DFT results

Q: What does PBE+SOC give for Si$_8$Ti$_3$V (space group Pmm2) (lattice fixed to that of HfTi$_3$Si$_8$)?
A: The calculated bandgap energy is 0.0 eV.

Task: estimate the PBEsol result for Mg5SeTe4 (space group I-4).
Answer: calculated bandgap energy 2.3 eV

Q: What does PW91 give for SrYCoO4 (space group Cmmm) (Amm2 order with 67% unlike pairs) (remark: doubtful: it includes the strain energy of another functional's geometry)?
A: The formation enthalpy is -2.5 eV per atom.

Task: estimate the revPBE result for TaVO4 (space group Cmmm) (no spin) (remark: doubtful: it includes the strain energy of another functional's geometry).
Answer: energy relative to the ferromagnetically initialized configuration 660.7 meV per V atom

Task: estimate the PW91 result for Ga$_2$InP$_3$ (space group P3m1).
Answer: calculated minimum vertical band gap 0.962 eV

Task: estimate the PET-OMAD-S (machine-learned potential) result for BrCa$_2$Cl$_5$Cs$_2$ (space group Cmmm).
Answer: bulk modulus K 25 GPa

Task: estimate the PBE+D3(BJ) result for MoReS$_3$Te (space group P3m1) (-1.5% equibiaxial strain in (0001), other strain components zero).
Answer: DOS within ~0.2 eV of E$_F$ 0.303 states/eV per atom, energy difference ΔE with respect to the unstrained lattice 6.836 meV atom⁻¹ and avg. in-plane stress (+ = tension) -4.067 GPa

Task: estimate the GFN1-xTB (tight binding) result for platinum disulfide (space group P-3m1) (-1% equibiaxial strain in (0001)).
Answer: energy difference ΔE with respect to the unstrained lattice 0.431 meV atom⁻¹ and avg. in-plane stress (+ = tension) -0.057 GPa